When MnCu4Al5 (P4/mmm) (-2.25% isotropic strain within the (100) plane) is calculated with GAM, the net magnetic moment is 0.23 μB/atom.
When USbBi (P4/nmm) (+2.4% biaxial strain in the (100) plane) is calculated with GGA-PBEsol, the net magnetic moment is 0.65 μB/atom.
When CuCoF4 (Immm) is calculated with HSE06, the net magnetic moment is 0.17 μB/atom.
When Ag3CoCu6Al2 (Cm) (constrained to the Ru3CoCu6Al2 lattice) is calculated with HSE06, the net magnetic moment is 0.17 μB/atom.
When Ta5VAg2 (P-4m2) is calculated with GGA-PBEsol, the net magnetic moment is 0.21 μB/atom.
When RuFe3Al4 (P4/mmm) is calculated with LDA, the net magnetic moment is 0.27 μB/atom.
We ran LDA on CuFeCoSnGe (Pmma) (up-up-down-down spin configuration) and found that its net magnetic moment is 0.00 μB/atom.
We ran PBEsol+SOC on Cs3FeSe4 (I4/mmm) (remark: not the ground state) and found that its net magnetic moment is 0.48 μB/atom.